Compound; System; Theory; Remark; Result
a free-standing (001) film of 12 cation layers cut from polar orthorhombic (Pca21) Hf0.5Zr0.5O2; polar axis c, Hf and Zr in alternate planes, with 1 × (OH⁻ added on the positive face and H⁺ added on the negative face) per 26 Å² cell; r2SCAN on r2SCAN+rVV10 geometries; "not checked against measurements; rough, as the bare film leaves this phase"; energy change from the bare film (per pair of charges put on the faces, taking up H2O, negative if favorable) -1.412 eV
a free-standing (110) film of 6 cation layers cut from tetragonal (P42/nmc) HfO2; indexed on a 3.6 × 3.6 × 5.2 Å cell, with 1 HCl taken up on each face per 26 Å² cell; PBEsol on r2SCAN+rVV10 geometries; "not checked against measurements; the film left that phase as it relaxed, and what it became depends on the search; the bare film was held to its symmetry"; energy change from the bare film (per HCl taken up, negative if favorable) -2.919 eV
a free-standing (001) film of 2 cation layers cut from polar orthorhombic (Pca21) ZrO2; polar axis c, 1×2 cell, with 1 × (O²⁻ added on the positive face and O²⁻ taken off on the negative face) per 53 Å² cell, faces named by its polarization as cut; HSE06 on r2SCAN+rVV10 geometries; "not checked against measurements; the film left that phase as it relaxed, and what it became depends on the search; rough, as the bare film leaves this phase"; energy change from the bare film (per pair of charges put on the faces, negative if favorable) 0.300 eV